Calculated properties

Within r2SCAN+rVV10, restructured clean m-ZrO$_{2}$(001) after adsorption of 2.8 HBr molecules per nm² (1.07 nm² cell) (remark: a rebuilt layer, which a real surface needn't reach) is found to have a mean Bader charge (added H bonded to 1 O) of 0.62 e and a mean H-O bond length (added H bonded to 1 O) of 0.975 Å.
Interstitial He at the Si core of the 90° Shockley partial in SiC [F-43m] (Burgers vector 1/6⟨112⟩, line along ⟨110⟩, glide plane (111), core structure: glide set, with the double-period reconstruction, one defect per 12.3 Å of line) was studied in r2SCAN (remark: this method missed its lab check in Si), where its binding energy to the dislocation (positive if they attract, Fermi level 0.52 eV above the valence band) equals 1.15 eV and its binding energy to the dislocation (positive if they attract, Fermi level 1.72 eV above the valence band) equals 1.15 eV.
Within RPBE//r2SCAN+rVV10, the etch step (*O)SiF3 + NH3(g) → *OH + SiF3(NH2)(g) (NH3 breaking the last Si-O back bond; once the site has reacted with 1 HF) on (0001)-oriented α-quartz (SiO$_{2}$) with 9.7 × 10¹⁴ geminal surface hydroxyls per cm² (1.44 nm² cell) (remark: r2SCAN+rVV10 missed its lab check on barriers; a higher saddle may lie on the way) is found to have an activation barrier (from the adsorbed state) of 1.41 eV, a transition-state energy (relative to the separated reactants) of 0.90 eV and a reverse barrier (from the adsorbed products) of 1.11 eV.
Within harmonic transition-state theory on rev-vdW-DF2, *N$_{2}$H$_{4}$ → *NH$_{2}$NH + *H on Rh(211) predosed with chlorine to 5.6 atoms nm⁻² (1.07 nm² cell) (remark: this method missed its lab check on clean surfaces' barriers; the layer rearranges into a higher form than its reference, and a lower one may exist; any barrier to entering the layer is left out) is found to have a log10 of the reaction probability per collision from the gas (300 °C, if the layer doesn't block it) of 0.0.
one P atom on free-standing monolayer 1H-MoS2 with O in place of one S of the upper face (where it lands from above) was studied in r2SCAN+rVV10, where its harmonic wavenumber of the guest with the sheet held still (highest mode) equals 475 cm-1, its harmonic wavenumber of the guest with the sheet held still (2nd highest mode) equals 282 cm-1 and its harmonic wavenumber of the guest with the sheet held still (3rd highest mode) equals 154 cm-1.
the reaction Ir(hfac)(CO)2(g) + 15/2 O3(g) → Ir(s) + 5/2 CF2O(g) + 9/2 CO2(g) + 15/2 O2(g) + HF(g) (hfac: hexafluoroacetylacetonate) was studied in optB88-vdW//rev-vdW-DF2 (remark: this method missed its lab check, putting depositions too far uphill), where its electronic reaction energy equals -26.60 eV, its reaction free energy with each gas at 1 bar (200 °C) equals -31.53 eV, its reaction free energy with each gas at 1 bar (300 °C) equals -32.55 eV and its reaction free energy with each gas at 1 bar (400 °C) equals -33.56 eV.
the reaction HCN* → CN* + H* on Al-terminated D023-ZrAl$_{3}$(110) was studied in RPBE//rev-vdW-DF2 (remark: not checked against measurements), where its reaction energy (each species adsorbed separately) equals 0.06 eV.
gaseous ZrCl3(O2CH) (name: trichloro(formato)zirconium) was studied in binary-encounter-Bethe (BEB) theory on G0W0 levels//ωB97X-D3(BJ) (remark: not checked against measurements), where its total electron-impact ionization cross section at 12 eV equals 0.0449 Å², its total electron-impact ionization cross section at 15 eV equals 2.12 Å², its total electron-impact ionization cross section at 20 eV equals 6.33 Å², its total electron-impact ionization cross section at 30 eV equals 12.3 Å², its total electron-impact ionization cross section at 50 eV equals 17.3 Å² and its total electron-impact ionization cross section at 70 eV equals 18.6 Å².
Within r2SCAN, cubic TaC [Fm-3m, no. 225] (in shear on (111) along [11-2], other stresses relaxed) is found to have a lowest phonon frequency (over a small supercell's wavevectors without the translations, negative if imaginary, at 10.5% shear strain) of 0.22 THz.
Within a mean-field microkinetic model on optB88-vdW//rev-vdW-DF2 (worse than guessing on published processes), thermal ALD of TiSi2 on Si-terminated C49-TiSi2(021) (axes a < c < b) from Ti(CH3)2Cp2, then SiH2I2 (doses: 10 Pa for 2 s then 100 Pa for 10 s, with 5 s purges) (remark: this model missed its lab check; the model has no sink for the precursor's carbon, so any that stays limits growth; some by-products' volatility is assumed; no growth of TiSi2, with solid C favoured; that may be false, as this functional puts deposition too far uphill) is found to have a net Si growth per cycle (400 °C) of 0.00 atoms/nm² and a net Ti growth per cycle (400 °C) of 0.00 atoms/nm².
A surface O atom (bonded to H and 2 Al; donating an H bond to O; 2.5 Å below the adsorbate-free surface's top heavy atom) beside intact adsorbed W(CO)6 on amorphous Al2O3 with 7.2 OH per nm² (coverage 0.90 per nm²) was studied in r2SCAN+rVV10 (remark: one small patch, and a learned potential made the glass; the surface is metastable, as it has a lower form; a bond of the surface opens), where its bond length O-H equals 1.03 Å, its shortest bond length O-Al equals 1.79 Å, its longest bond length O-Al equals 1.80 Å and its hydrogen-bond length from H to its acceptor (donated to O) equals 1.54 Å.
Within RPBE, an isolated Pt adatom on Pd(100) (remark: the same calculation in r2SCAN+rVV10 missed its lab check on barriers; the slab's magnetism may be an artefact) is found to have a hopping diffusion barrier in the easiest direction of 0.919 eV and a barrier for exchange with a surface atom of 0.621 eV.
The reaction Si-O + NH3 → Si-NH2 + H-O of one molecule with one Si-O bond in vitreous CaMgSi$_{2}$O$_{6}$ (lowest found in a search over such bonds) was studied in PBE0-D3(BJ) on r2SCAN+rVV10 geometries (remark: barely checked against measurements; a learned potential made the glass; probably about 0.2 eV too low, to judge by coupled cluster on molecules; the search is unsure in glasses with a metal), where its transition-state energy (relative to the free gas and the empty glass) equals 1.06 eV.
Within r2SCAN+rVV10//rev-vdW-DF2, the reaction Co(EtCp)2* → Co(cyclo[C(CHCH3)CHCHCHCH])(EtCp)* + H* on Co/Si-terminated CoSi2(110) (remark: the same calculation in rev-vdW-DF2 missed its lab check) is found to have an activation barrier from the adsorbed reactant of 0.92 eV and an energy of the transition state relative to the gas-phase reactant of -0.82 eV.
Ru(10-10) + 17.4 S/nm² (adsorbed on the bare surface) (0.92 nm² cell) was studied in r2SCAN+rVV10 (remark: a rebuilt layer, which a real surface needn't reach; from a provisional projection; r2SCAN+rVV10's magnetism here may be an artefact), where its mean ICOHP of the intact back bonds to Ru before the modification (surface Ru bonded to 1 S of the added atoms) equals -1.45 eV and its mean ICOHP of the intact back bonds to Ru after the modification (surface Ru bonded to 1 S of the added atoms) equals -1.45 eV.
the gas-phase dissociative ionization e⁻ + Ti(NMe2)3(SMe) → Ti(NMe2)3 + SMe⁺ (rearranged) + 2 e⁻ was studied in r2SCAN-D4//ωB97X-D3(BJ) (remark: not checked against measurements), where its thermochemical threshold energy at 0 K equals 11.45 eV.
Within HSE06 on r2SCAN geometries, an O atom (bonded to 3 In and 1 Zn; 2.79 Å from the defect) at an O vacancy holding one H (charge +1; as H on metal; the missing O was bonded to 4 In; nearest metals In at 2.1 Å, In at 2.2 Å, In at 2.2 Å, In at 2.4 Å and In at 3.8 Å) in a-In-Zn-O (cation ratio In:Zn = 5:1) (remark: such values missed their lab check; a learned potential made the glass; includes a lasting rearrangement of the glass) is found to have a quadrupole coupling C_Q of ¹⁷O of 3.07 MHz.
Within r2SCAN, Re$_\text{i}$ migration in trigonal V$_{2}$N [P-31m, no. 162] is found to have a Bader charge of Re (at the transition state) of -0.68 e, a magnetic moment of Re (at the transition state) of 0 μB, a relaxation volume (at the transition state) of 18.4 Å³, a shortest Re-N distance (at the transition state) of 2.17 Å and a shortest Re-V distance (at the transition state) of 2.31 Å.
The recoil ejection of Br from the surface of reconstructed clean monoclinic HfO$_{2}$(001) after O → 2 Br replacement at a density of 0.9 per nm² (kick along the outward normal to the Br atom, which has 1 Br-Hf bond to the surface and is outermost, 1.06 nm² cell at 0 K, one trajectory after a recoil of 6.005 eV) was studied in r2SCAN molecular dynamics (remark: the fragment may still share charge with the slab where its flight was stopped), where its force pulling the Br back (at 138.26 fs) equals 0.42 eV/Å.
Within r2SCAN+rVV10, the band of the wag of NH2 bonded to Si (4 modes per cell) at the reacting site before the step N-H* + HfCl4 → N-HfCl3* + HCl on dimerized Si(100)-(2×1) slab with one Si–NH$_{2}$ and one Si–H bond per dimer (all Si–NH$_{2}$ on the same side of the row) (1.2 nm² cell) (remark: not checked against measurements) is found to have an infrared intensity (per cell, field normal to the surface) of 200 km/mol.
a 3C-SiC crystal (F-43m) with 1.5×10²¹ zinc atoms per cubic centimeter incorporated on 3.12% of its silicon sites (periodic array of neutral dopants, at the undoped r2SCAN lattice, no spin-orbit coupling) was studied in HSE06 on r2SCAN geometries (remark: not checked against measurements), where its calculated band gap of the undoped host equals 2.223 eV.
Within r2SCAN, a free-standing [2-1-10] nanowire (d = 0.76 nm) of trigonal Pt$_{2}$Al$_{3}$ [P-3m1, no. 164] (12 atoms per repeat, as Al7Pt5, 300 K, current along the wire) (remark: not checked against measurements; very sensitive to the Fermi level) is found to have a ballistic conductance of 2.86 G₀, a ballistic conductance per cross-sectional area of 0.488 ×10¹⁵ S/m², a ratio to the bulk's ballistic conductance per area of 1.01 and a ratio to the bulk's conductivity (at the same constant relaxation time) of 0.591.
An ordered monolayer of the sulfonic acid C8H18O3S (R-SO3H → RSO3* + H*, R = octyl, H* on a surface anion) on unmodified GaN (10-10) surface (4.06 molecules per nm², 2 per cell) was studied in rev-vdW-DF2, where its number of gauche bonds in the tails equals 0 per cell, its mean number of bonds to the surface equals 1.5 per molecule and its mean bond length from the molecule's O to the surface's Ga equals 1.98 Å.
Within r2SCAN, a Zn atom (bonded to 3 O; to 4 O without the defect; 1.61 Å from the defect) at an O vacancy with one H 2.5 Å away (charge -1; as H on metal; the missing O was bonded to 1 Ga and 3 Zn; the metals nearest to the vacant site are Ga at 1.6 Å, Zn at 1.6 Å, Zn at 1.7 Å, Zn at 2.5 Å and Ga at 3.2 Å) in amorphous Ga-Zn oxide (Ga:Zn = 1:5) (remark: not checked against measurements; a learned potential made the glass; metals trap two of the electrons, and in HSE06 such forms are almost never as stable as charge +1; without the cell's charged background, about 0.2 eV higher per unit of positive charge; with the core hole its sign may differ) is found to have an initial-state Zn 1s binding-energy shift (relative to its element's mean in the defect-free film) of 0.74 eV and an initial-state Zn 1s binding-energy shift (relative to the same atom without the defect) of 0.34 eV.